Simulation summary

NiRh2InC (space group P4/mmm, tetragonal); MACE-MPA-0 (machine-learned potential); elastic constant C44: 65.38 GPa; VRH Poisson's ratio: 0.337; vL (polycrystal): 5.492 km/s; polycrystalline transverse sound velocity: 2.722 km/s; elastic-constant Debye temperature TD: 386.7 K
NbLuYAsO8 (space group I-4m2, tetragonal); PET-OMAD-S (machine-learned potential); elastic constant C44: 26.49 GPa; VRH Poisson's ratio: 0.352; vL (polycrystal): 5.524 km/s; polycrystalline transverse sound velocity: 2.638 km/s; elastic-constant Debye temperature TD: 369.1 K
Ru3NbTaZr (space group P4mm, tetragonal); MACE-MPA-0 (machine-learned potential); elastic constant C44: 36.77 GPa; VRH Poisson's ratio: 0.385; vL (polycrystal): 4.843 km/s; polycrystalline transverse sound velocity: 2.091 km/s; elastic-constant Debye temperature TD: 275.0 K
ordered Cs0.5K0.5Se0.5S0.5 (space group P3m1, trigonal); PET-MAD-S 1.6 (machine-learned potential); elastic constant C44: 10.67 GPa; VRH Poisson's ratio: 0.271; vL (polycrystal): 2.986 km/s; polycrystalline transverse sound velocity: 1.673 km/s; elastic-constant Debye temperature TD: 165.2 K
SnHgN2 (space group I-42d, tetragonal); optB88-vdW; elastic constant C44: 59.55 GPa; VRH Poisson's ratio: 0.329; vL (polycrystal): 4.309 km/s; polycrystalline transverse sound velocity: 2.178 km/s; elastic-constant Debye temperature TD: 283.1 K
V3NbTi4Si4 (space group I-42m, tetragonal); SevenNet-l3i5 (machine-learned potential); elastic constant C44: 82.60 GPa; VRH Poisson's ratio: 0.380; vL (polycrystal): 6.662 km/s; polycrystalline transverse sound velocity: 2.935 km/s; elastic-constant Debye temperature TD: 399.1 K
RhLaBN (space group P4/nmm, tetragonal); MACE-MPA-0 (machine-learned potential); elastic constant C44: 53.93 GPa; VRH Poisson's ratio: 0.299; vL (polycrystal): 5.496 km/s; polycrystalline transverse sound velocity: 2.943 km/s; elastic-constant Debye temperature TD: 406.1 K
Al4Ta2Zr (space group I4/mmm, tetragonal); PBEsol; elastic constant C44: 93.38 GPa; VRH Poisson's ratio: 0.226; vL (polycrystal): 5.917 km/s; polycrystalline transverse sound velocity: 3.522 km/s; elastic-constant Debye temperature TD: 449.7 K
Zn2Be3Se2Te3 (space group R3m, rhombohedral); PET-OMat-S (machine-learned potential); elastic constant C44: 28.21 GPa; VRH Poisson's ratio: 0.256; vL (polycrystal): 4.404 km/s; polycrystalline transverse sound velocity: 2.521 km/s; elastic-constant Debye temperature TD: 292.5 K
Al3Co2Sr (space group P6/mmm, hexagonal); SevenNet-l3i5 (machine-learned potential); elastic constant C44: 56.07 GPa; VRH Poisson's ratio: 0.315; vL (polycrystal): 5.338 km/s; polycrystalline transverse sound velocity: 2.776 km/s; elastic-constant Debye temperature TD: 358.1 K
CdRu2Sc3 (space group P4/mmm, tetragonal); PET-OMAD-S (machine-learned potential); elastic constant C44: 49.47 GPa; VRH Poisson's ratio: 0.295; vL (polycrystal): 4.955 km/s; polycrystalline transverse sound velocity: 2.670 km/s; elastic-constant Debye temperature TD: 341.3 K
KIrS2 (space group R-3m); PET-MAD-S 1.6+D3(BJ) (machine-learned potential); elastic constant C44: 39.59 GPa; VRH Poisson's ratio: 0.260; vL (polycrystal): 4.505 km/s; polycrystalline transverse sound velocity: 2.566 km/s; elastic-constant Debye temperature TD: 314.5 K
K2RbFrOI2 (space group I4mm, tetragonal); PET-MAD-S 1.6 (machine-learned potential); elastic constant C44: 4.47 GPa; VRH Poisson's ratio: 0.259
InPd2Au3 (space group P-6m2, hexagonal); PET-OMat-S (machine-learned potential); elastic constant C44: 37.54 GPa; VRH Poisson's ratio: 0.413; vL (polycrystal): 3.245 km/s; polycrystalline transverse sound velocity: 1.252 km/s; elastic-constant Debye temperature TD: 161.8 K
Al10TiW (space group P312, trigonal); PET-OMat-S (machine-learned potential); elastic constant C44: 92.37 GPa; VRH Poisson's ratio: 0.210; vL (polycrystal): 6.875 km/s; polycrystalline transverse sound velocity: 4.167 km/s; elastic-constant Debye temperature TD: 546.6 K
Al4Cu2Rh (space group R-3m, rhombohedral); SevenNet-l3i5 (machine-learned potential); elastic constant C44: 22.62 GPa; VRH Poisson's ratio: 0.395; vL (polycrystal): 5.239 km/s; polycrystalline transverse sound velocity: 2.185 km/s; elastic-constant Debye temperature TD: 301.3 K